First-principles data

monoclinic HfO<sub>2</sub>(10-1) with a NiSi<sub>2</sub>(111) overlayer was studied in r2SCAN+rVV10 (remark: this method failed a lab check: work of separation), where its work of separation equals 1.34 J/m². Within r2SCAN with HSE06 band edges, a Ti<sub>2</sub>In<sub>5</sub> contact to N-terminated diamond(100) (remark: this method failed its lab check) is found to have an electron barrier of 3.58 eV and a hole barrier of 1.71 eV. the LaCuOSe(102)/BaO(100) interface was studied in r2SCAN+rVV10 with HSE06 band edges, where its valence offset (film less substrate) equals 1.48 eV and its conduction offset (film less substrate) equals 0.88 eV. Sc3Si5 on Si(001), with segregated Er was studied in r2SCAN, where its interface energy equals 0.57 J/m². TiN(100) with a Ta<sub>2</sub>Ni(101) overlayer was studied in r2SCAN+rVV10, where its work of separation equals 3.32 J/m², its shortest distance across equals 1.96 Å and its contact potential equals 1.60 eV. Within r2SCAN with HSE06 band edges, crystalline VWN2 on amorphous HfSiO4 with 4.5 O/nm² between them (remark: a learned potential made the glass; doubtful) is found to have a hole barrier of 3.455 eV. Within r2SCAN, TiSi on H-terminated diamond(111) is found to have an interface energy of 0.95 J/m². Within r2SCAN, P_Si at the C49-TiSi<sub>2</sub>(131)/Si(111) interface (1.3 x 10^14 cm^-2) (remark: an idealized interface; this method failed its lab check) is found to have a shift of the electron barrier (doped less clean) of -0.17 eV.